Computed values

TASK run on chromium disilicide [Fddd, orthorhombic], strained +3.38% in shear between [010] and [100] finished: median energy of the optical transitions = 3.004 eV
r2SCAN meta-GGA run on Ca5B3O9F [Cm, monoclinic], strained +6.75% in shear between [100] and [010] finished: median energy of the optical transitions = 11.09 eV, energy relative to the unstrained cell = 7.963 meV/atom, shear stress = 3.013 GPa
GGA-PBEsol run on Sr2SH2 [P-3m1, trigonal], strained +6.75% in shear between [1-100] and [0001] finished: median energy of the optical transitions = 6.325 eV, energy relative to the unstrained cell = 9.415 meV/atom, shear stress = 2.186 GPa
GGA-PBEsol run on AlAgGeS4 [I-4, tetragonal] (remark: doubtful: it relaxed to a cell whose proportions differ from the given one's by over 8%) finished: median energy of the optical transitions = 5.613 eV
r2SCAN meta-GGA run on CdAu2SiSe4 [Pmn2_1, orthorhombic] finished: median energy of the optical transitions = 4.693 eV
GGA-PBEsol run on 2H-elemental silicon finished: median energy of the optical transitions = 3.712 eV, energy relative to the P43212 structure = -114.9 meV/atom
HSE06+BSE run on Pb2ZrCaO6 [F-43m, cubic], in the CaTiPb2O6 lattice finished: median energy of the optical transitions = 6.759 eV
GGA-PBEsol run on Rb2GeBr3Cl2I [P1], Cm order with 40% unlike pairs finished: median energy of the optical transitions = 6.801 eV, energy relative to the Cm order with 60% unlike pairs = 1.201 meV/atom